According to r²SCAN, Mo1 Se6 Sn1 Zr1 [R3] (remark: doubtful: it includes the strain energy of another functional's geometry) has a formation energy per atom of -0.73 eV per atom.

According to AM05, Cd1 Y1 Zn4 [P6/mmm] has a formation energy per atom of -0.25 eV per atom.

At the GGA-PBEsol level, Ba6GeO8 [Fm-3m] (remark: doubtful: two programs disagree under PBEsol) shows a formation energy per atom of -2.37 eV per atom.

At the GGA-PBEsol level, ordered RbKAgAs0.5P0.5 [Pm] shows a formation energy per atom of -0.34 eV per atom.

According to r2SCAN+SOC, Ag3 S3 Se1 Ta1 [R3m] has a formation energy per atom of -0.57 eV per atom.

According to DFT-LDA, MgCu [Cmcm] has a formation energy per atom of -0.05 eV per atom.

At the r2SCAN+SOC level, Ca2 Hf1 Se4 [I4/mmm] shows a formation energy per atom of -1.68 eV per atom.

According to optB88-vdW, CrRe3Fe2Al2 [Fmmm] (remark: doubtful: it includes the strain energy of another functional's geometry) has a formation energy per atom of 0.00 eV per atom.